r2SCAN predicts that Y₂Pd₂B₂CN (space group P4mm, #99) has a volume of 13.3 Å³ per atom.

r2SCAN predicts that La₂Pd₆AlB (lanthanum palladium aluminum boride) (space group R-3m, #166) has a volume-specific absorption cross-section σ_abs/V of a small sphere in H₂O (400–700 nm) of 18 μm²/μm³ and a volume-specific absorption cross-section σ_abs/V of a small sphere in H₂O (700–1350 nm) of 7.1 μm²/μm³.

r2SCAN gives SrYPt4 (space group F-43m) an average QTAIM charge of Sr of 1.33 e, an average QTAIM charge of Y of 1.80 e and an average QTAIM charge of Pt of -0.78 e.

r2SCAN+rVV10 gives Al₂SbAs (space group I-42d, #122) a Vzz(Al) of -0.23 ×10²¹ V/m², an asymmetry parameter of the electric field gradient at Al of 0.32, a magnitude of e²qQ/h at the Al site of 0.798 MHz, a highest ν_NQR(Al) of 0.235 MHz, a Vzz(Sb) of -1.16 ×10²¹ V/m² and an asymmetry parameter of the electric field gradient at Sb of 0.00.

r2SCAN predicts that the Sr-Sc-Ga compound SrScGa₄ (space group P6/mmm, #191) has an interband part of Im ε(ω) at a photon energy of 3 eV of 13 and an interband part of Im ε(ω) at a photon energy of 5 eV of 7.9.

r2SCAN predicts that MgZrCu2 (space group Fm-3m) has an electron occupation of the 4d subshell per zirconium atom of 3.6, an occupied Zr 4d band center relative to the Fermi level of -1.98 eV, an electron occupation of the 3d subshell per copper atom of 9.7 and an occupied Cu 3d band center relative to the Fermi level of -3.23 eV.

r2SCAN+rVV10 gives SrCu₂Sb₂O₄Se₂ (space group I4/mmm, #139) a spectral extent of optical hyperbolicity of 0.41 eV and a mean ε2 over 800–2500 nm (interband only, no Drude term) of 7.5.

r2SCAN+SOC predicts that CsHBrF (space group Pm, #6) has a spin splitting of the valence band of 0.00 meV, a valence-band spin-splitting coefficient α of 0.13 eV Å and a conduction-band spin splitting Δc of 0.00 meV.

r2SCAN gives the Ag-In compound Ag₃In (space group Pmm2, #25) an interband part of Im ε(ω) at a photon energy of 0.5 eV of 41, an interband part of Im ε(ω) at a photon energy of 0.75 eV of 19, an interband part of Im ε(ω) at a photon energy of 1 eV of 21, an interband part of Im ε(ω) at a photon energy of 1.25 eV of 26, an interband part of Im ε(ω) at a photon energy of 1.5 eV of 28 and an interband part of Im ε(ω) at a photon energy of 2 eV of 11.

r2SCAN gives MgIrAs (space group Pnma) a volume of 16.4 Å³ per atom.

r2SCAN+rVV10 shifted to the HSE06 gap predicts that C8H3NOS2 (space group P21/c) has an E_onset (direct absorption, α = 1/μm) of 3.71 eV, a computed onset energy in excess of the band gap Eg of 0.13 eV, an E_onset (direct absorption, α = 10/μm) of 3.75 eV, a 589 nm absorption coefficient due to k-conserving transitions of 0.00 per μm and a theoretical maximum power conversion efficiency of a 0.5 μm thick solar cell from direct absorption of 0.5 %.

r2SCAN predicts that Sc3TiPt4 (space group I4/mmm) has a mean atoms-in-molecules (AIM) basin volume for Sc of 10.0 Å³, a mean atoms-in-molecules (AIM) basin volume for Ti of 9.8 Å³ and a mean atoms-in-molecules (AIM) basin volume for Pt of 24.6 Å³.

HSE06 gives RbCeMgCl₆ (rubidium cerium magnesium chloride) (space group P-31c, #163) a computed band gap Eg of 4.85 eV.

r2SCAN predicts that the Ca-Hf-Cu compound CaHfCu₂ (space group P4/mmm, #123) has a magnitude of e²qQ/h at the Hf site of 1255 MHz, a highest ν_NQR(Hf) of 269 MHz, a Vzz(Cu) of -1.96 ×10²¹ V/m², an asymmetry parameter of the electric field gradient at Cu of 0.00, a magnitude of e²qQ/h at the Cu site of 10.4 MHz and a highest ν_NQR(Cu) of 5.22 MHz.

r2SCAN gives the Ba-Ca-Pd-Sn compound Ba₂CaPd₄Sn₃ (space group P-4m2, #115) an interband part of Im ε(ω) at a photon energy of 0.5 eV of 75, an interband part of Im ε(ω) at a photon energy of 0.75 eV of 36, an interband part of Im ε(ω) at a photon energy of 1 eV of 24, an interband part of Im ε(ω) at a photon energy of 1.25 eV of 19, an interband part of Im ε(ω) at a photon energy of 1.5 eV of 19 and an interband part of Im ε(ω) at a photon energy of 2 eV of 8.6.

r2SCAN gives Cu₂FeGeSe₄ (space group I-42m, #121) a single-crystal elastic constant C11 of 91.5 GPa, a single-crystal elastic constant C12 of 60.7 GPa, a single-crystal elastic constant C13 of 55.0 GPa, a single-crystal elastic constant C33 of 89.5 GPa, a single-crystal elastic constant C44 of 37.3 GPa and a single-crystal elastic constant C66 of 42.2 GPa.

r2SCAN predicts that the Sc-Mg-Fe compound Sc₃MgFe₈ (space group R3m, #160) has an average QTAIM charge of Sc of 1.44 e, an average QTAIM charge of Mg of 1.53 e and an average QTAIM charge of Fe of -0.73 e.

r2SCAN gives the Y-Mg-Cu compound YMg₁₄Cu (space group P-6m2, #187) an electronic DOS at the Fermi energy of 0.44 per eV per atom.

r2SCAN gives the La-Cu-In compound LaCu₂In₃ (space group P6/mmm, #191) a single-crystal elastic constant C11 of 123 GPa, a single-crystal elastic constant C12 of 53.1 GPa, a single-crystal elastic constant C13 of 51.9 GPa, a single-crystal elastic constant C33 of 140 GPa and a single-crystal elastic constant C44 of 47.0 GPa.

r2SCAN gives RhAsSe (space group Pca21) a VB1–VB2 splitting of 0.12 eV.

r2SCAN+rVV10 predicts that the In-Sn-Bi compound In₅Sn₂Bi₄ (space group P2/m, #10) has a volume of 30.0 Å³ per atom.

r2SCAN predicts that Ba₂MgTe₃O₁₂ (space group R-3m, #166) has a valence-band hole effective mass within the ab plane of 4.9 m_0 and a m*h,∥c of 1.6 m_0.

r2SCAN predicts that Ir-193 Mossbauer data on Mn-Ni-Ir-Al compound Mn₄NiIrAl₂ (space group P-4m2, #115) has a δIS (Ir, rel. to Ir metal) of 0.52 mm/s.

r2SCAN gives Ni₉AlSi₂ (nickel aluminum silicide) (space group P4/mmm, #123) an interband part of Im ε(ω) at a photon energy of 3 eV of 8.8 and an interband part of Im ε(ω) at a photon energy of 5 eV of 8.0.